Crystal & Space group & System & Method & HSE06 lattice thermal conductivity κ$_{lat}$ in the c direction at 300 K from the phonon Boltzmann equation [W/m-K] \\
\hline
CuIn$_{2}$AsTe$_{2}$ & I$\bar{4}$m2 & temperature: 300 & HSE06 & 5.91 \\
Zn$_{2}$GeSiP$_{4}$ & I$\bar{4}$ & temperature: 300 & HSE06 & 29.70 \\